α-quartz SiO2(10-10) at 7.6 vicinal silanol groups/nm², etch step (*O)Si(OH)3 + H2O(g) → *OH + Si(OH)4(g) (H2O breaking the last Si-O back bond, with a neighbouring group of the surface as the proton's relay; once the site has reacted with 2 H2O), lateral cell size: 1.31 nm²
functional: rev-vdW-DF2//r2SCAN+rVV10
remark: r2SCAN+rVV10 missed its lab check on barriers
Ea (from the adsorbed state): 1.89 eV
energy of the transition state with respect to the infinitely separated reactants: 1.12 eV
reverse barrier from the adsorbed products: 1.41 eV

uncovered Mo(110) surface, reaction Cu(acac)2 → Cu(acac)* + acac* (dissociative adsorption), 1.12 nm² simulation cell
functional: r2SCAN+rVV10
remark: this method missed its lab check on barriers; a higher saddle may lie on the way; a lower path may exist; crowded by its periodic images; the saddle covers only a later part of the step; the saddle may be that of another motion
Ea from the adsorbed state: 0.38 eV
Ea,overall (largest energy increase from any state to a later one): 0.38 eV

amorphous Nb2O5, reaction Nb-O + NH3 → Nb-NH2 + H-O of one molecule with one Nb-O bond, at the bond with the lowest transition state found
functional: PBE0-D3(BJ) on r2SCAN+rVV10 geometries
remark: barely checked against measurements; a learned potential made the glass; probably about 0.2 eV too low, to judge by coupled cluster on molecules; the search is unsure in glasses with a metal
ΔE‡ relative to the molecule's lowest minimum beside the bond: 1.26 eV

β-Si3N4(0001) with 6.0 NH2 and 6.0 NH per nm², etch step (*N)2(*NH)SiCl + HF(g) + H2O(g) → (*N)2(*NH)SiF + HCl(g) + H2O(g) (HF replacing Cl, with H2O as the proton's relay), 1.50 nm² cell
functional: rev-vdW-DF2//r2SCAN+rVV10
remark: r2SCAN+rVV10 missed its lab check on barriers; a higher saddle may lie on the way
Ea (from the adsorbed state): 1.76 eV

Si(100)(2×1) with two F atoms per dimer (one on each Si), etch step Br2(g) → Br (on a further Si) + Br (on a further Si), with the surface's Si-Si parted (the first reaction of Br2 near the Si-Si back bond of (*Si)SiF3; once the site has reacted with 2 F2), lateral cell size: 1.18 nm²
functional: HSE06-D3(BJ)//r2SCAN+rVV10 with a ωB97M-V cluster correction
remark: r2SCAN+rVV10 missed its lab check on barriers; another bond may react more easily
Ea (from the adsorbed state): 0.72 eV
energy of the transition state with respect to the infinitely separated reactants: 0.47 eV
reverse barrier: 3.34 eV
overall activation barrier ΔE‡ (largest uphill difference between any state and a subsequent one): 0.72 eV

adsorbate-free bixbyite In2O3(111), etch step CF3I(g) → CF3 (on 1 O) + I (on 3 In) (CF3I breaking its C-I bond), lateral cell size: 1.78 nm²
functional: r2SCAN+rVV10
remark: not checked against measurements
Ea (from the adsorbed state): 1.31 eV
energy of the transition state with respect to the infinitely separated reactants: 0.45 eV
reverse barrier: 4.16 eV
overall activation barrier ΔE‡ (largest uphill difference between any state and a subsequent one): 1.31 eV

hydroxylated monoclinic HfO2(-111), with 2.3 terminal OH and 2.3 bridging OH per nm², reaction O-H* + AsCl3 → O-AsCl2* + HCl (first ligand exchange), 1.31 nm² cell
functional: rev-vdW-DF2//r2SCAN+rVV10
remark: r2SCAN+rVV10 missed its lab check on barriers; the reference surface relaxed to a lower form; the surface rearranged as it relaxed
activation energy Ea measured from the adsorbed state: 0.44 eV
barrier height measured from the separated reactants: -0.73 eV
reverse barrier from the adsorbed products: 0.17 eV
overall barrier height including desorption, max(Ej − Ei) over all states i and later states j: 0.64 eV

non-crystalline CaMgSi2O6, reaction Si-O + NH3 → Si-NH2 + H-O of one molecule with one Si-O bond, breaking one 1.7 Å bond, chosen for its low saddle-point energy, between an attacked Si with 5 O ligands and a leaving O linking 2 Si at an angle of 126°
functional: rev-vdW-DF2 on r2SCAN+rVV10 geometries
remark: barely checked against measurements; a learned potential made the glass; other bonds change too; probably about 0.2 eV too low, to judge by coupled cluster on molecules; the search is unsure in glasses with a metal; includes the molecule's move from another atom, where it may react more easily
ΔE‡ relative to the molecule's lowest minimum beside the bond: 0.47 eV

uncovered Re(0001) surface, reaction Ti(NMe2)4 → Ti(NMe2)3* + NMe2* (dissociative adsorption), 1.05 nm² simulation cell
functional: RPBE//r2SCAN+rVV10
remark: r2SCAN+rVV10 missed its lab check on barriers
Ea from the adsorbed state: 0.74 eV
ETS − E(separated reactants): 1.16 eV
reverse barrier: 0.25 eV
Ea,overall (largest energy increase from any state to a later one): 1.16 eV

MgCl2(10-14), ligand transfer Cl* + Si(CH3)3(NMe2) → NMe2* + SiCl(CH3)3, which hands NMe2 to a top Mg atom (originally bonded to 5 Cl), in-plane supercell area: 1.56 nm2
functional: rev-vdW-DF2//r2SCAN+rVV10
remark: r2SCAN+rVV10 missed its lab check on barriers
Ea from the adsorbed state: 2.16 eV
ETS − E_separated reactants: 1.23 eV
reverse barrier from the adsorbed products: 0.16 eV

AlSb (110) surface, otherwise clean, reaction AsH3(g) + CH3* → AsH2* + CH4(g) (exchange with a surface group; the molecule's H atom bonds to the surface group's C atom, and the rest of the molecule stays on the surface) at a surface Al atom, H* on an Sb next to the site, 1.61 nm² cell
functional: rev-vdW-DF2//r2SCAN+rVV10
remark: not checked against measurements
Ea from the adsorbed state: 0.97 eV
ETS − E(separated reactants): 0.26 eV
reverse barrier from the adsorbed products: 1.21 eV

hydroxylated rutile SnO2(110), with 4.7 terminal OH and 4.7 bridging OH per nm², reaction O-Sn(OMe)3* + H2O → O-Sn(OH)(OMe)2* + MeOH (co-reactant's ligand exchange; following O-H* + Sn(OMe)4 → O-Sn(OMe)3* + MeOH; the grafted Sn is bonded to one O and one OH of the surface), computational cell spanning 1.29 nm^2
functional: RPBE//r2SCAN+rVV10
remark: r2SCAN+rVV10 missed its lab check on barriers; a barrierless path may exist; a lower path may exist; sensitive to the slab's thickness; the starting surface has a lower form
activation energy Ea measured from the adsorbed state: 0.51 eV
barrier height measured from the separated reactants: 0.22 eV
reverse barrier from the adsorbed products: 0.24 eV
overall barrier height including desorption, max(Ej − Ei) over all states i and later states j: 0.51 eV

Ge(100)-(2×1) with SH-Ge-Ge-H dimers, all oriented the same way along the row, reaction S-H* + SiH3(NiPr2) → S-SiH3* + HNiPr2 (first ligand exchange), 1.28 nm² simulation cell
functional: r2SCAN+rVV10
remark: this method missed its lab check on barriers
Ea from the adsorbed state: 0.29 eV
ETS − E(separated reactants): -0.23 eV
reverse barrier from the adsorbed products: 0.72 eV
energetic span δE, max(Ej − Ei) with state j after state i, desorption included: 0.44 eV

InN (10-10) surface, otherwise clean, reaction H2(g) + CH3* → H* + CH4(g) (exchange with a surface group; the molecule's H atom bonds to the surface group's C atom, and the rest of the molecule stays on the surface) at a surface In atom, H* on an N next to the site, 1.61 nm² cell
functional: HSE06-D3(BJ)//r2SCAN+rVV10
remark: not checked against measurements
Ea from the adsorbed state: 1.14 eV
ETS − E(separated reactants): 0.96 eV
reverse barrier from the adsorbed products: 1.20 eV
energetic span δE, max(Ej − Ei) with state j after state i, desorption included: 1.14 eV

hydroxylated hexagonal-phase La2O3 (0001) (OH coverage = 10.0 nm⁻²), reaction O-H* + O-ZrCl3* → (O)2ZrCl2* + HCl (later ligand exchange; following O-H* + ZrCl4 → O-ZrCl3* + HCl; the grafted Zr is bonded to one O and two OH of the surface), 1.20 nm² simulation cell
functional: r2SCAN+rVV10
remark: this method missed its lab check on barriers; a lower path may exist; may be largely strain; other bonds change too
ΔE‡: 1.88 eV
reverse barrier relative to an intermediate state: 0.75 eV

SnF4(001), ligand transfer F* + AlCl2(CH3) → Cl* + AlFCl(CH3), which hands Cl to a top Sn atom (originally bonded to 6 F), in-plane supercell area: 1.65 nm2
functional: RPBE//r2SCAN+rVV10
remark: r2SCAN+rVV10 missed its lab check on barriers; a higher saddle may lie on the way
Ea from the adsorbed state: 0.62 eV
ETS − E_separated reactants: -0.19 eV
reverse barrier from the adsorbed products: 0.39 eV
highest overall barrier between any state and a later state, with the desorption step counted: 0.62 eV